{"formula": "SrCa5W2O12", "sg": "R3", "xc": "HSE", "mean atomic volume [A^3/atom]": 13}
{"formula": "RhAsSe", "sg": "P2_13", "xc": "r2SCAN+rVV10", "formation enthalpy [eV atom⁻¹]": -0.7}
{"formula": "Ca2LaMg2Ge2O8(AsO4)", "sg": "Ibca", "xc": "r²SCAN", "density [g/cc]": 4.63, "energy relative to competing phases [meV atom⁻¹]": -13, "cohesive energy (E_coh) [eV atom⁻¹]": 5.49}
{"formula": "ZnAu2SiS4", "sg": "P-42c", "xc": "r2SCAN+rVV10", "shear modulus [GPa]": 5, "Young's modulus [GPa]": 14}